DFT results

We ran DFT (LDA) on Sn$_{3}$Cu$_{7}$ [No. 12] (uniaxial [001] strain of +1.5%) and found that its N(E) within ~0.2 eV of E$_{F}$ is 0.303 states/eV per atom.
When Al$_{4}$CuIr$_{5}$ [No. 123] (under biaxial strain of -1% in the (001) plane) is calculated with optB88-vdW, the N(E) within ~0.2 eV of E$_{F}$ is 0.263 states/eV per atom.
When Ni$_{2}$AuCuCo [No. 99] (under biaxial strain of -0.8% in the (001) plane) is calculated with DFT-r2SCAN, the N(E) within ~0.2 eV of E$_{F}$ is 0.859 states/eV per atom, the spin polarization ratio near the Fermi energy is -62.73 %, the largest local spin magnetic moment μ$_{spin}$ is 2.079 μB, the elastic strain energy is 0.525 meV/atom and the half-trace of the in-plane stress tensor (compression negative) is -0.713 GPa.
We ran TASK on Hf$_{2}$Cr$_{2}$C$_{3}$ [No. 160] (under biaxial strain of -1% in the (10$\bar{1}$0) plane) (remark: doubtful: the average over energy may be far from the value at the Fermi level itself, and can even change the other way) and found that its N(E) within ~0.2 eV of E$_{F}$ is 0.213 states/eV per atom.
We ran LDA (VWN) on Al$_{3}$CoCu$_{2}$ [No. 123] and found that its N(E) within ~0.2 eV of E$_{F}$ is 0.438 states/eV per atom and its largest local spin magnetic moment μ$_{spin}$ is 0.001 μB.
When CuNa$_{2}$SbS$_{4}$ [No. 38] (under biaxial strain of +1.5% in the (001) plane) is calculated with DFT-PBEsol (remark: doubtful), the N(E) within ~0.2 eV of E$_{F}$ is 0.675 states/eV per atom and the elastic strain energy is 0.987 meV/atom.
We ran TPSS on GaAuPdBa [No. 160] (in the unit cell of BaPdCuGa) and found that its N(E) within ~0.2 eV of E$_{F}$ is 0.546 states/eV per atom and its ⟨v$_{F}$⟩ is 5.713 10⁵ m/s.
When ZnCd$_{2}$Sc [No. 225] (in the unit cell of ScAu$_{2}$Zn) is calculated with DFT-r2SCAN, the N(E) within ~0.2 eV of E$_{F}$ is 0.306 states/eV per atom, the ⟨v$_{F}$⟩ is 7.937 10⁵ m/s, the VRH shear modulus G is 37.54 GPa, the Hill-averaged Young's modulus is 101.6 GPa, the stiffness matrix element C11 is 136.2 GPa and the stiffness matrix element C12 is 105.2 GPa.
We ran vdW-DF2 on SmSeF [No. 129] (in the unit cell of SmSF) and found that its N(E) within ~0.2 eV of E$_{F}$ is 1.932 states/eV per atom, its spin polarization ratio near the Fermi energy is 92.75 % and its largest local spin magnetic moment μ$_{spin}$ is 5.113 μB.
When Ni$_{2}$PdPt$_{2}$Fe$_{2}$ [No. 12] is calculated with TM, the N(E) within ~0.2 eV of E$_{F}$ is 0.816 states/eV per atom, the spin polarization ratio near the Fermi energy is -61.24 % and the largest local spin magnetic moment μ$_{spin}$ is 2.932 μB.
When TiSc$_{4}$Se$_{3}$ [No. 65] is calculated with MS2 (remark: not the ground state), the N(E) within ~0.2 eV of E$_{F}$ is 0.652 states/eV per atom, the spin polarization ratio near the Fermi energy is 3.03 % and the largest local spin magnetic moment μ$_{spin}$ is 1.658 μB.
We ran r2SCAN+rVV10 on rammelsbergite (NiAs2) [Pnnm] (+1.5% biaxial strain in the (001) plane) and found that its N(E) within ~0.2 eV of E$_{F}$ is 0.384 states/eV per atom, its elastic strain energy is 4.257 meV/atom and its half-trace of the in-plane stress tensor (compression negative) is 2.926 GPa.
When InFe$_{2}$Ti$_{2}$ [No. 127] is calculated with DFT-r2SCAN (remark: doubtful), the N(E) within ~0.2 eV of E$_{F}$ is 0.658 states/eV per atom, the spin polarization ratio near the Fermi energy is -3.89 % and the largest local spin magnetic moment μ$_{spin}$ is 2.316 μB.
We ran DFT-PBEsol on PdPt4 [C2/m] (-0.5% uniaxial strain along [010]) and found that its N(E) within ~0.2 eV of E$_{F}$ is 1.830 states/eV per atom, its elastic strain energy is 0.186 meV/atom and its uniaxial stress (tension positive) is -1.059 GPa.
When Ti$_{3}$Se$_{4}$Te$_{2}$ [No. 12] (in the unit cell of Hf$_{3}$Se$_{4}$Te$_{2}$) is calculated with DFT (LDA), the N(E) within ~0.2 eV of E$_{F}$ is 0.497 states/eV per atom.
We ran DFT (LDA) on Al$_{2}$CuIr [No. 67] and found that its N(E) within ~0.2 eV of E$_{F}$ is 0.084 states/eV per atom.
When ZrHfSiGe [No. 11] is calculated with DFT-r2SCAN, the N(E) within ~0.2 eV of E$_{F}$ is 0.286 states/eV per atom.
When NbMnSr$_{2}$O$_{6}$ [No. 225] (starting from the Fm-3m structure) is calculated with SOGGA, the N(E) within ~0.2 eV of E$_{F}$ is 0.201 states/eV per atom, the spin polarization ratio near the Fermi energy is -92.56 % and the largest local spin magnetic moment μ$_{spin}$ is 1.957 μB.
When Mo$_{4}$Co$_{2}$Ta$_{3}$ [No. 164] (in the unit cell of Ta$_{3}$W$_{2}$Mo$_{4}$) is calculated with DFT-PBEsol, the N(E) within ~0.2 eV of E$_{F}$ is 1.011 states/eV per atom, the spin polarization ratio near the Fermi energy is 18.38 % and the largest local spin magnetic moment μ$_{spin}$ is 1.441 μB.
When Ir$_{4}$RuSi$_{5}$ [No. 65] is calculated with DFT-PBEsol, the N(E) within ~0.2 eV of E$_{F}$ is 0.338 states/eV per atom.
We ran OFR2 on Zn$_{4}$NbTi [No. 216] (under biaxial strain of -3% in the (001) plane) and found that its N(E) within ~0.2 eV of E$_{F}$ is 1.007 states/eV per atom.
We ran DFT-r2SCAN on AgCu$_{4}$Ir [No. 156] and found that its N(E) within ~0.2 eV of E$_{F}$ is 0.510 states/eV per atom.
We ran DFT-r2SCAN on Sn$_{2}$Mn$_{2}$Lu [No. 139] (under biaxial strain of -3% in the (100) plane) (remark: not the ground state) and found that its N(E) within ~0.2 eV of E$_{F}$ is 0.664 states/eV per atom and its largest local spin magnetic moment μ$_{spin}$ is 3.558 μB.
We ran DFT-r2SCAN on MnFeGe [Pmmn] and found that its N(E) within ~0.2 eV of E$_{F}$ is 0.447 states/eV per atom, its spin polarization ratio near the Fermi energy is -36.93 % and its largest local spin magnetic moment μ$_{spin}$ is 3.351 μB.